{"formula": "vacancy on the Si site near the SiO2-on-4H-SiC(1-100) interface", "case": "3.8 Å inside the 4H-SiC as measured from interface 2, site with 4 bonds to C", "xc": "HISS", "remark": "one site in one model; a metastable level in HSE06; the defect moves or rebonds away from this site; the same calculation in HSE06 missed its lab check", "thermodynamic transition level ε(0/-1) relative to the 4H-SiC valence band maximum [eV]": 2.44}